DFT results

compound; system; theory; remark; d(N–N) [angstrom]; N-Si bond distance [angstrom]
pristine β-Si₃N₄(0001); "surface N atom (bonded to N and Si; 0.6 Å above the adsorbate-free surface's top heavy atom) beside reacted O3 (split into O (on Si) and O2 (on N and Si)), coverage 0.67 × 10¹⁴ cm⁻²"; r²SCAN+rVV10; "the surface is metastable, as it has a lower form; other products may be lower"; 1.27; 1.86